First-principles data

ordered Cd0.5Zn0.5Se0.75Te0.25 (R3m) was studied in r²SCAN, where its cell volume per atom equals 27 Å^3/atom.